Computed values

At the r2SCAN with HSE06 band edges level, an O self-interstitial (O_i) in Bi7Ta3O18 (P1) (remark: further charges may be stable) shows a photoluminescence linewidth at 300 K for recombination of a conduction-band electron with the defect in charge state -1 of 0.69 eV. At the r2SCAN with HSE06 band edges level, a N substitutional on O (N_O) in Li5ReO6 (C2/m) (Wyckoff site 4i, x = 0.27, y = 0, z = 0.73) shows a photoluminescence linewidth at 300 K for recombination of a conduction-band electron with the defect in charge state 0 of 0.68 eV. At the r2SCAN with HSE06 band edges level, a vanadium substitutional on Bi in SrBi6O4(PO4)4 (P-1) (Wyckoff site 2i, x = 0.33, y = 0.13, z = 0.51) shows a full width at half maximum of the emission band at 300 K for hole capture at charge 0 of 0.72 eV. At the r2SCAN with HSE06 band edges level, W on Ta's site in CaBi2Ta2O9 (Cmc21) shows a full width at half maximum of the emission band at 300 K for hole capture at charge 0 of 0.65 eV. According to r2SCAN with HSE06 band edges, a Nb self-interstitial (Nb_i) in bismuth niobate (P-1) (remark: further charges may be stable) has a full width at half maximum of the emission band at 300 K for hole capture at charge +4 of 0.58 eV. According to r2SCAN with HSE06 band edges, a Ru substitutional on Hf (Ru_Hf) in ferroelectric orthorhombic hafnium oxide has a photoluminescence linewidth at 300 K for recombination of a conduction-band electron with the defect in charge state 0 of 0.62 eV. According to r2SCAN with HSE06 band edges, Al on the N site (Al_N) in B1 aluminum nitride (remark: further charges may be stable) has a photoluminescence linewidth at 300 K for recombination of a conduction-band electron with the defect in charge state +2 of 0.67 eV. According to r2SCAN with HSE06 band edges, vanadium on the Zn site in Zn4V2O9 (P21) (on the 2a site, fractional coordinates 0.28, 0.7, 0.39) has a full width at half maximum of the emission band at 300 K for hole capture at charge +2 of 0.68 eV.